## wurtzite Al0.67Sc0.33N(0001) capacitor with short-circuited Pt(111) electrodes, 8 cation planes thick, ordered alloy with zigzag chains of the rarer cation, fcc Pt strained to fit the film, abrupt single-domain model, with Nb in place of the metal of the electrode's first plane at its top interface
spin-polarized r2SCAN+rVV10 on geometries relaxed without spin results
remark: not checked against measurements; an electrode reconstructed
areal energy difference ΔE/A (polarised up minus polarised down): 2.59 J/m2

## (001)-oriented polar orthorhombic Hf0.5Zr0.5O2 (space group Pca2_1) between short-circuited titanium-terminated TiN(111) electrodes, 8 cation planes thick, ordered alloy, rock-salt TiN strained to fit the film, abrupt single-domain model, polarization counted from cubic fluorite, with Sc in place of all the outermost cations and 1/2 O removed for each outermost cation at its top interface
LDA on r2SCAN+rVV10 geometries results
remark: not checked against measurements
areal energy difference ΔE/A (polarised up minus polarised down): -0.49 J/m2

## PbTiO3(001) thin-film capacitor (polar tetragonal P4mm phase) with Ni-terminated NiAl(001) electrodes at zero bias (short circuit), N = 16 cation planes, terminations TiO2 (bottom) and PbO (top), NiAl electrodes, CsCl structure, in-plane lattice set by the film, sharp interfaces, single domain
RPBE on r2SCAN+rVV10 geometries results
remark: not checked against measurements
areal energy difference ΔE/A (polarised up minus polarised down): -1.86 J/m2